Calculated properties

r²SCAN+U gives FeLu2MgO6 (P-1, triclinic) a magnetization M of 0.00 Bohr magnetons per atom. r²SCAN+rVV10 gives Na3PuHf2Te6 (C2/m) a magnetization M of 0.00 Bohr magnetons per atom. r²SCAN predicts that AsNiSe (P21/c, monoclinic) has a magnetization M of 0.06 Bohr magnetons per atom. r²SCAN+U gives F6Ge2Mn (P21/c, monoclinic) a magnetization M of 0.00 Bohr magnetons per atom.